Computed values

Compound, Space group, Theory, Remark, ΔH_mix relative to Ca2Ir2GaSi (P4mm) and Ca2Ru2GaSi (P4mm) [meV atom⁻¹]
Ca4RuIr3Ga2Si2, Fmm2, r²SCAN+rVV10, doubtful: it includes the strain energy of another functional's geometry, -12.71